LiAcH3 [Pm-3m]
functional: r2SCAN
formation energy: -0.46 eV per atom

LiBiSb [F-43m]
functional: LDA
formation energy: -0.23 eV per atom

cubic potassium hexahydridosilicate [Fm-3m]
functional: r2SCAN
formation energy: -0.25 eV per atom

Al<sub>2</sub>Ru<sub>2</sub>LaB [P4/mmm]
functional: r2SCAN
formation energy: -0.68 eV per atom

GaLa<sub>3</sub>H [Pm-3m]
functional: PBEsol
formation energy: -0.35 eV per atom

GaAc<sub>2</sub>LuO<sub>6</sub> [Fm-3m]
functional: r2SCAN
formation energy: -3.28 eV per atom

Bi<sub>13</sub>Ni<sub>4</sub>I<sub>6</sub> [Immm]
functional: r2SCAN+rVV10
formation energy: -0.18 eV per atom

Pb2O3 [R3c]
functional: r2SCAN
formation energy: -1.06 eV per atom
lab value: Pb2O3 (P21/c): formation enthalpy -491.7 kJ/mol (298 K)

Tl<sub>4</sub>Na [Immm]
functional: r2SCAN
formation energy: -0.06 eV per atom

SnI<sub>2</sub>Cl<sub>6</sub> [Cm]
functional: rev-vdW-DF2
formation energy: -0.66 eV per atom

Li<sub>3</sub>NbO<sub>4</sub> (lithium orthoniobate) [Cmcm]
functional: r2SCAN
formation energy: -2.59 eV per atom

CdMg<sub>2</sub>Cl<sub>6</sub> [P-31m]
functional: r2SCAN+rVV10
formation energy: -1.96 eV per atom

Th<sub>3</sub>C<sub>2</sub>As [Fddd]
functional: r2SCAN
formation energy: -0.77 eV per atom

IrSn<sub>3</sub>PO<sub>4</sub> [R3]
functional: r2SCAN+rVV10
formation energy: -1.61 eV per atom

Sn<sub>12</sub>As<sub>2</sub>P<sub>7</sub> [P-3m1]
functional: r2SCAN
formation energy: 0.00 eV per atom

Bi<sub>2</sub>LaO<sub>3</sub> [P-3m1]
functional: r2SCAN+rVV10
formation energy: -2.07 eV per atom

NaNbTe₂ [R3m, No. 160]
functional: r2SCAN
formation energy: -0.76 eV per atom

WNbCsO<sub>6</sub> [Imma]
functional: HSE06
formation energy: -2.45 eV per atom

CsCl-type CdLu
functional: r2SCAN
formation energy: -0.32 eV per atom

AgTaO3 [Cc]
functional: r2SCAN
formation energy: -2.18 eV per atom

RuNa<sub>2</sub>ONBr<sub>5</sub> [Pmn2<sub>1</sub>]
functional: r2SCAN+rVV10
formation energy: -0.94 eV per atom

RbIrAs [P4/nmm]
functional: r2SCAN
formation energy: -0.46 eV per atom

Ca<sub>2</sub>La<sub>2</sub>O<sub>7</sub>B<sub>2</sub>F<sub>2</sub> [P-62m]
functional: r2SCAN
formation energy: -3.47 eV per atom

NaBeF<sub>3</sub> (sodium trifluoroberyllate) [I-4]
functional: r2SCAN+rVV10
formation energy: -3.30 eV per atom